First-principles data

r2SCAN gives BiFeBr$_{4}$ [P4/nnc, #126] a maximum local magnetic moment of 3.45 μ_B, a magnetisation μ$_{0M}$ of 0.00 T and an energy by which FM order is favored over the best competing order of -6 meV per magnetic atom.
HSE06 predicts that K2MgSnO4 [Pca21] has a calculated energy gap of 4.42 eV.
r²SCAN+rVV10 gives Mg$_{3}$Zn$_{11}$O$_{14}$ [P3, #143] a bulk modulus of 148 GPa.
HSE06+D3 gives Cs$_{10}$As$_{2}$S$_{3}$ [P4/mmm, #123] a net magnetic moment μ of 0.00 μB/atom.